{"compound": "ZnGe2P2", "space_group": "P1", "method": "r²SCAN+rVV10", "density [g/cm³]": 4.45, "energy above competing phases [meV/atom]": 17, "cohesive energy [eV/atom]": 3.59}
{"compound": "alpha-KrF2", "space_group": "I4/mmm", "measured": "KrF2 (solid): density = 3.24 g/cm³", "method": "r²SCAN+rVV10", "density [g/cm³]": 3.84, "cohesive energy [eV/atom]": 0.75}
{"compound": "IrO3(NO2)2", "space_group": "P42/mnm", "method": "r²SCAN+rVV10", "density [g/cm³]": 3.88, "energy above competing phases [meV/atom]": 317, "cohesive energy [eV/atom]": 3.84, "states at Fermi level [per eV per atom]": 0.19}
{"compound": "ZnBe2Si3N6", "space_group": "C222", "method": "DD-RSH-CAM with spin-orbit coupling", "calculated band gap [eV]": 5.4}